Computed values

According to PBEsol, Al_3 on hydroxylated monoclinic HfO2(-111), terminal OH density 2.3 nm⁻², bridging OH density 2.3 nm⁻² (lowest form found, unreacted with the surface) (remark: the same calculation in r2SCAN+rVV10 missed its lab check; rests on an intact structure that is metastable against reacting with the surface) has a binding energy per atom relative to isolated adatoms (positive = bound) of 0.26 eV, a dissociation energy for loss of one atom as an isolated adatom of 0.63 eV, an energy per atom relative to the bulk metal of 1.24 eV and a cohesive energy per atom of the adsorbed cluster, including its bonding to the surface, vs. free atoms (positive = bound) of 2.57 eV.

At the PBEsol level, the band of the Si-O stretch of OH bonded to Si (mixed with the motion of the slab's own bonds; the lower in wavenumber of 2 such; 2 modes per cell) at the reacting site after the step O-H* + O-HfBr3* → (O)2HfBr2* + HBr (earlier: HfBr4 binds at O-H and loses Br as HBr) on amorphous SiO2 with 4.1 OH per nm² (1.5 nm² cell) (remark: not checked against measurements; one small patch, and a learned potential made the glass; the product may have lower forms; rough, from few k-points) shows an IR intensity per cell summed over both in-plane directions of 220 km/mol.